Computed values

ωB97M-V/C-PCM//B3LYP-D4 predicts that the aqueous cleavage of the Sn-O bond of Sn(CH3)(OH)2-OSn(OH)2CH3 (a cluster model of a tin-oxo resist) by Cl⁻ (3 further explicit waters, etchant at 1 mol/L, a path on which the metal first binds the new group) (remark: this method missed its lab check; the metal has fewer neighbors than in many solids, so may react far more easily than its film; the metal may hold too few waters; ωB97M-V's barriers on metals are below measured ones; forms with a further bridge, which can be much lower, were left out) has a Δ‡G at 25 °C (greatest increase from the reactants or any preceding local minimum) of 31.4 kJ/mol and a log₁₀(k_TST/s⁻¹) per bond (25 °C, [etchant] = 1 M) of 7.3. HSE06 ΔSCF on r2SCAN+rVV10 geometries predicts that an O atom (bonded to C) of intact adsorbed CO on fluorinated m-HfO₂(001) with 7.6 bridging F/nm² (coverage 0.95 × 10¹⁴ cm⁻²) (remark: not checked against measurements; one of several forms of this termination; the surface is metastable, as it has a lower form; less sure, as electrons probably drifted into a level that the hole pulls down) has an O 1s binding energy minus that of O bonded to C in gaseous CO of -0.80 eV. HISS gives the oxygen vacancy in α-quartz GeO₂ (total magnetic moment 1 μB for q = +1 and 0 μB for q = 0, metastable configuration at q = +1) (remark: one charge is never the lowest (negative U); such barriers missed their lab check, and real ones can be far lower) a classical barrier to electron trapping by the defect in charge state +1, from configuration-coordinate curves of 1.14 eV, a Marcus barrier height for electron trapping at the defect with charge +1 of 1.65 eV, a classical hole-capture energy barrier from the crossing of the configuration-coordinate curves, initial charge 0 of 0.04 eV and a non-radiative hole-capture barrier by Marcus theory, starting from charge state 0 of 0.00 eV. optB88-vdW//rev-vdW-DF2 predicts that the reaction Mo((CH3)3CN)2(N(CH3)2)2* + O* → Mo((CH3)3CN)2(CH3NCH2)(N(CH3)2)* + OH* on Mo(321) precovered with 7.8 O per nm² (supercell area of 1.67 nm²) (remark: the same calculation in rev-vdW-DF2 missed its lab check on clean surfaces' barriers; the layer rearranges into a higher form than its reference, and a lower one may exist; it may split as it lands) has a barrier height from the separately adsorbed reactants of 1.99 eV.